{"compound": "Ba-Au-Zn compound BaAu₄Zn₂", "space_group": "I4/mmm", "method": "r²SCAN", "plasma frequency [eV]": 4.64, "rms Fermi velocity [×10⁵ m/s]": 8.14, "resistivity times mean free path [×10⁻¹⁶ Ω m²]": 20.2, "lowest plasma frequency [eV]": 4.55, "highest plasma frequency [eV]": 4.82, "resistivity times mean free path along best axis [×10⁻¹⁶ Ω m²]": 18.5}
{"compound": "La₅GeSi₂", "space_group": "I4/mcm", "method": "r²SCAN", "plasma frequency [eV]": 1.87, "rms Fermi velocity [×10⁵ m/s]": 2.51, "resistivity times mean free path [×10⁻¹⁶ Ω m²]": 38.0, "lowest plasma frequency [eV]": 1.63, "highest plasma frequency [eV]": 1.98, "resistivity times mean free path along best axis [×10⁻¹⁶ Ω m²]": 33.4}
{"compound": "Ca-Ag-Zn-Ga compound CaAgZnGa₂", "space_group": "I4̄m2", "method": "r²SCAN", "plasma frequency [eV]": 6.38, "rms Fermi velocity [×10⁵ m/s]": 8.65, "resistivity times mean free path [×10⁻¹⁶ Ω m²]": 10.9, "lowest plasma frequency [eV]": 5.98, "highest plasma frequency [eV]": 7.10, "resistivity times mean free path along best axis [×10⁻¹⁶ Ω m²]": 9.88}
{"compound": "LaNi₈Si₃ (lanthanum nickel silicide)", "space_group": "C2/c", "method": "r²SCAN", "plasma frequency [eV]": 2.21, "rms Fermi velocity [×10⁵ m/s]": 1.92, "resistivity times mean free path [×10⁻¹⁶ Ω m²]": 20.7, "lowest plasma frequency [eV]": 1.97, "highest plasma frequency [eV]": 2.41, "resistivity times mean free path along best axis [×10⁻¹⁶ Ω m²]": 18.2}
{"compound": "Y-Sc-Pd compound YScPd₂", "space_group": "P4/mmm", "method": "r²SCAN", "plasma frequency [eV]": 6.32, "rms Fermi velocity [×10⁵ m/s]": 7.09, "resistivity times mean free path [×10⁻¹⁶ Ω m²]": 8.83, "lowest plasma frequency [eV]": 6.32, "highest plasma frequency [eV]": 6.34, "resistivity times mean free path along best axis [×10⁻¹⁶ Ω m²]": 8.67}
{"compound": "SrMgPdGa", "space_group": "R3m", "method": "r²SCAN", "plasma frequency [eV]": 4.49, "rms Fermi velocity [×10⁵ m/s]": 6.67, "resistivity times mean free path [×10⁻¹⁶ Ω m²]": 17.9, "lowest plasma frequency [eV]": 2.43, "highest plasma frequency [eV]": 5.23, "resistivity times mean free path along best axis [×10⁻¹⁶ Ω m²]": 13.9}
{"compound": "Mn-Ni-Pd-Al compound MnNiPdAl", "space_group": "F4̄3m", "method": "r²SCAN", "plasma frequency [eV]": 6.99, "rms Fermi velocity [×10⁵ m/s]": 6.80, "resistivity times mean free path [×10⁻¹⁶ Ω m²]": 7.72, "spin polarisation of current [%]": 47}
{"compound": "CrRhO₄ (chromium rhodium oxide)", "space_group": "Cmmm", "method": "r2SCAN+U", "plasma frequency [eV]": 2.24, "rms Fermi velocity [×10⁵ m/s]": 3.17, "resistivity times mean free path [×10⁻¹⁶ Ω m²]": 32.5, "lowest plasma frequency [eV]": 2.16, "highest plasma frequency [eV]": 2.40, "resistivity times mean free path along best axis [×10⁻¹⁶ Ω m²]": 30.4}
{"compound": "Nb-V-Pt compound Nb₃V₃Pt₂", "space_group": "Pmm2", "method": "r²SCAN", "plasma frequency [eV]": 2.66, "rms Fermi velocity [×10⁵ m/s]": 2.37, "resistivity times mean free path [×10⁻¹⁶ Ω m²]": 18.5, "lowest plasma frequency [eV]": 2.33, "highest plasma frequency [eV]": 2.96, "resistivity times mean free path along best axis [×10⁻¹⁶ Ω m²]": 16.1}
{"compound": "Sr-Ag compound SrAg₁₂", "space_group": "I4/mmm", "method": "r²SCAN", "plasma frequency [eV]": 5.98, "rms Fermi velocity [×10⁵ m/s]": 9.65, "resistivity times mean free path [×10⁻¹⁶ Ω m²]": 13.9, "lowest plasma frequency [eV]": 5.79, "highest plasma frequency [eV]": 6.08, "resistivity times mean free path along best axis [×10⁻¹⁶ Ω m²]": 13.7}
{"compound": "Pd-Ag-Au compound PdAg₅Au₆", "space_group": "C2/m", "method": "r²SCAN", "plasma frequency [eV]": 7.33, "rms Fermi velocity [×10⁵ m/s]": 11.5, "resistivity times mean free path [×10⁻¹⁶ Ω m²]": 11.0, "lowest plasma frequency [eV]": 6.76, "highest plasma frequency [eV]": 7.89, "resistivity times mean free path along best axis [×10⁻¹⁶ Ω m²]": 9.74}
{"compound": "Ni6Ge2H", "space_group": "Fm-3m", "method": "r²SCAN", "plasma frequency [eV]": 3.49, "rms Fermi velocity [×10⁵ m/s]": 3.64, "resistivity times mean free path [×10⁻¹⁶ Ω m²]": 15.5}
{"compound": "La-In-Bi compound LaIn₃Bi₂", "space_group": "C2/c", "method": "r2SCAN+rVV10", "plasma frequency [eV]": 3.44, "rms Fermi velocity [×10⁵ m/s]": 5.13, "resistivity times mean free path [×10⁻¹⁶ Ω m²]": 23.7, "lowest plasma frequency [eV]": 3.21, "highest plasma frequency [eV]": 3.77, "resistivity times mean free path along best axis [×10⁻¹⁶ Ω m²]": 20.3}
{"compound": "Mg-Cu-Au compound MgCuAu₆", "space_group": "P4/mmm", "method": "r²SCAN", "plasma frequency [eV]": 7.32, "rms Fermi velocity [×10⁵ m/s]": 10.7, "resistivity times mean free path [×10⁻¹⁶ Ω m²]": 10.2, "lowest plasma frequency [eV]": 7.10, "highest plasma frequency [eV]": 7.42, "resistivity times mean free path along best axis [×10⁻¹⁶ Ω m²]": 10.0}
{"compound": "Sc-Pd-Pt compound ScPd₅Pt₆", "space_group": "Immm", "method": "r²SCAN", "plasma frequency [eV]": 4.08, "rms Fermi velocity [×10⁵ m/s]": 2.85, "resistivity times mean free path [×10⁻¹⁶ Ω m²]": 10.0, "lowest plasma frequency [eV]": 3.81, "highest plasma frequency [eV]": 4.38, "resistivity times mean free path along best axis [×10⁻¹⁶ Ω m²]": 8.80}
{"compound": "Sc-Ir-Bi compound Sc₆IrBi₂", "space_group": "P6̄2m", "method": "r²SCAN", "plasma frequency [eV]": 1.72, "rms Fermi velocity [×10⁵ m/s]": 2.22, "resistivity times mean free path [×10⁻¹⁶ Ω m²]": 40.1, "lowest plasma frequency [eV]": 1.21, "highest plasma frequency [eV]": 2.44, "resistivity times mean free path along best axis [×10⁻¹⁶ Ω m²]": 20.4}
{"compound": "Ba₅Ti₄TaO₁₅ (barium titanium tantalum oxide)", "space_group": "Cmmm", "method": "r2SCAN+U", "plasma frequency [eV]": 1.40, "rms Fermi velocity [×10⁵ m/s]": 3.38, "resistivity times mean free path [×10⁻¹⁶ Ω m²]": 87.1, "lowest plasma frequency [eV]": 0.43, "highest plasma frequency [eV]": 1.77, "resistivity times mean free path along best axis [×10⁻¹⁶ Ω m²]": 52.7}
{"compound": "V₄GeSiC₂", "space_group": "P6̄m2", "method": "r²SCAN", "plasma frequency [eV]": 3.73, "rms Fermi velocity [×10⁵ m/s]": 3.25, "resistivity times mean free path [×10⁻¹⁶ Ω m²]": 13.4, "lowest plasma frequency [eV]": 3.45, "highest plasma frequency [eV]": 3.86, "resistivity times mean free path along best axis [×10⁻¹⁶ Ω m²]": 12.8}
{"compound": "trinickel tetraselenide", "space_group": "P1̄", "method": "r²SCAN", "plasma frequency [eV]": 2.26, "rms Fermi velocity [×10⁵ m/s]": 3.03, "resistivity times mean free path [×10⁻¹⁶ Ω m²]": 32.4, "lowest plasma frequency [eV]": 1.29, "highest plasma frequency [eV]": 3.05, "resistivity times mean free path along best axis [×10⁻¹⁶ Ω m²]": 19.8}
{"compound": "YScRh2", "space_group": "P4/mmm", "method": "r²SCAN", "plasma frequency [eV]": 4.70, "rms Fermi velocity [×10⁵ m/s]": 6.66, "resistivity times mean free path [×10⁻¹⁶ Ω m²]": 15.4, "lowest plasma frequency [eV]": 4.61, "highest plasma frequency [eV]": 4.75, "resistivity times mean free path along best axis [×10⁻¹⁶ Ω m²]": 15.4}
{"compound": "Nb-Mo-Al compound Nb₃Mo₃Al₂", "space_group": "R32", "method": "r²SCAN", "plasma frequency [eV]": 2.94, "rms Fermi velocity [×10⁵ m/s]": 2.37, "resistivity times mean free path [×10⁻¹⁶ Ω m²]": 14.3, "lowest plasma frequency [eV]": 2.93, "highest plasma frequency [eV]": 2.95, "resistivity times mean free path along best axis [×10⁻¹⁶ Ω m²]": 14.0}
{"compound": "uranium digermanide", "space_group": "Cmmm", "method": "r²SCAN", "plasma frequency [eV]": 2.45, "rms Fermi velocity [×10⁵ m/s]": 3.01, "resistivity times mean free path [×10⁻¹⁶ Ω m²]": 27.1, "lowest plasma frequency [eV]": 2.27, "highest plasma frequency [eV]": 2.64, "resistivity times mean free path along best axis [×10⁻¹⁶ Ω m²]": 23.4}
{"compound": "Sc4C7", "space_group": "P21/c", "method": "r²SCAN", "plasma frequency [eV]": 1.20, "rms Fermi velocity [×10⁵ m/s]": 4.67, "resistivity times mean free path [×10⁻¹⁶ Ω m²]": 164, "lowest plasma frequency [eV]": 0.51, "highest plasma frequency [eV]": 1.62, "resistivity times mean free path along best axis [×10⁻¹⁶ Ω m²]": 94.5}
{"compound": "Sc₃Te₄ (scandium telluride)", "space_group": "Cmmm", "method": "r2SCAN+rVV10", "plasma frequency [eV]": 3.16, "rms Fermi velocity [×10⁵ m/s]": 5.69, "resistivity times mean free path [×10⁻¹⁶ Ω m²]": 28.4, "lowest plasma frequency [eV]": 2.96, "highest plasma frequency [eV]": 3.31, "resistivity times mean free path along best axis [×10⁻¹⁶ Ω m²]": 26.7}